formula  symmetry  case  method  energy of substitution [eV]
CaIn2O4  Cmcm, #63  F replacing O (next to 2 Ca and 3 In), sublattice concentration 1/16  DFT (PBEsol)  -0.05